DFT results

| Compound | Case | Theory | Remark | Result |
|---|---|---|---|---|
| S on O's site near the interface of amorphous Al2O3 on monolayer MoS2 | 1.0 Å into the amorphous Al2O3 from interface 1, at a site bonded to 3 Al | HISS | one site in one model; a metastable level in HSE06; includes a wider rearrangement of the stack; not converged with the cell's size; the same calculation in HSE06 missed its lab check | transition level above valence band of monolayer MoS2 (+2/+1) 0.96 eV; transition level above valence band of monolayer MoS2 (+1/0) 0.49 eV |
| an O dangling bond (backed by one Hf) near the interface of amorphous HfO2 on monolayer MoS2 | 2.0 Å into the amorphous HfO2 from interface 1 | HSE06+D3(BJ) | one site in one model; a metastable level; this method missed its lab check | transition level above valence band of monolayer MoS2 (+1/0) 0.94 eV; transition level below conduction band of monolayer MoS2 (+1/0) 1.18 eV; transition level above valence band of amorphous HfO2 (+1/0) 1.77 eV; transition level below conduction band of amorphous HfO2 (+1/0) 3.79 eV; transition level above valence band of monolayer MoS2 (0/-1) 0.84 eV; transition level below conduction band of monolayer MoS2 (0/-1) 1.28 eV |
| S vacancy near the a-SiO$_2$/monolayer-MoS$_2$ interface | 1.5 Å into the monolayer MoS2 from interface 1 | r2SCAN+rVV10 | one site in one model; includes a wider rearrangement of the stack; a broken-symmetry spin state; the same calculation in HSE06 missed its lab check | transition level above valence band of monolayer MoS2 (0/-1) 1.33 eV |
| an S vacancy near the interface of h-BN on monolayer MoS2 | 1.5 Å into the monolayer MoS2 from interface 2, at a site bonded to 3 Mo | HSE06+D3(BJ) | one site in one model; includes a wider rearrangement of the stack; not converged with the cell's size; this method missed its lab check | transition level above valence band of monolayer MoS2 (+1/0) 0.07 eV; transition level below conduction band of monolayer MoS2 (+1/0) 2.05 eV; transition level above valence band of h-BN (+1/0) 0.47 eV; transition level below conduction band of h-BN (+1/0) 5.06 eV |